| Formula | Space group | System | Functional | Result |
|---|---|---|---|---|
| InGa2P3 | Cm | Zn substitutional on Ga (Zn_Ga) (site 1 of 4), dopant: Zn, 25% | DFT (PBEsol) | length of lattice vector a 14.63 angstrom; b-axis length 3.904 angstrom; unit-cell parameter c 9.441 angstrom; ⟨dNN⟩ (dopant site, 4-fold coordination) 2.352 angstrom; relative change in mean atomic volume -0.858 % |
| Ge7Si | C2/m | (110)-oriented surface, 13.0 Å film with H-terminated surfaces | HSE06@PBE | computed minimum direct band gap 1.137 eV |